First-principles data

| Crystal | System | Theory | Remark | Binding energy (positive if bound) relative to a free H atom (charge +2 before and after) [eV] |
|---|---|---|---|---|
| an O vacancy with added H near the interface of SiO2 on the polar faces of 4H-SiC (model 3) | 0.8 Å into the amorphous SiO2 from interface 1, the Si face, (0001), of 4H-SiC against SiO2 | HISS | one site in one model; the passivant doesn't stay bonded at the defect; not checked against measurements | 2.43 |